First-principles data

Within MS-B86bl, the neutral V_W defect (site 1 of 3) in orthorhombic TaW5Mo2 [Pbam] (simulation box of 32 atoms) is found to have a density of states within about 0.4 eV of the Fermi level of 0.546 states/eV per atom.

The Sn_Si defect in hexagonal CaZnSi [P63/mmc] (with 12.5% tin) was studied in PBEsol+D3, where its density of states within about 0.4 eV of the Fermi level equals 0.294 states/eV per atom.

triclinic Y6As2Sb3Bi [P-1] was studied in r2SCAN+D3(BJ)+SOC, where its density of states within about 0.4 eV of the Fermi level equals 0.129 states/eV per atom.

Within r2SCAN meta-GGA, trigonal RhCu2Al3 [P-3m1] is found to have a density of states within about 0.4 eV of the Fermi level of 0.240 states/eV per atom.

Within HSE06+D3(BJ), the neutral V_Se defect (next to 2 Ni and 1 Rh) in trigonal RhNi3Se8 [P-3m1] (simulation box of 36 atoms) is found to have a density of states within about 0.4 eV of the Fermi level of 0.230 states/eV per atom.

The S_Se defect in hexagonal Zr5Pb3Se [P63/mcm] (1/4 substitution) was studied in DFT (PBEsol), where its density of states within about 0.4 eV of the Fermi level equals 0.529 states/eV per atom.

Within DFT (PBEsol), Ge substituting for As in Sn2AsTe [R3m] (1 in 7) is found to have a density of states within about 0.4 eV of the Fermi level of 0.396 states/eV per atom.

monoclinic La6CN2O3 [C2/m] was studied in OFR2, where its density of states within about 0.4 eV of the Fermi level equals 0.259 states/eV per atom.